{"compound": "gaseous Sn(dmamp)2", "system": "name: bis(1-dimethylamino-2-methyl-2-propoxo)tin", "method": "G0W0@ωB97X-D3(BJ)//ωB97X-D3(BJ)", "remark": "not checked against measurements", "ionization energy of occupied level 2, counted from the highest, degenerate levels grouped [eV]": 8.5, "ionization energy of occupied level 3, counted from the highest, degenerate levels grouped [eV]": 9.0, "ionization energy of occupied level 4, counted from the highest, degenerate levels grouped [eV]": 9.4, "ionization energy of occupied level 5, counted from the highest, degenerate levels grouped [eV]": 10.0, "ionization energy of occupied level 6, counted from the highest, degenerate levels grouped [eV]": 10.7, "ionization energy of occupied level 7, counted from the highest, degenerate levels grouped [eV]": 11.9}
{"compound": "gaseous MgBr2", "system": "name: magnesium dibromide", "method": "G0W0@ωB97X-D3(BJ)//ωB97X-D3(BJ)", "remark": "not checked against measurements", "ionization energy of occupied level 2, counted from the highest, degenerate levels grouped [eV]": 11.8, "ionization energy of occupied level 3, counted from the highest, degenerate levels grouped [eV]": 12.6, "ionization energy of occupied level 4, counted from the highest, degenerate levels grouped [eV]": 23.6}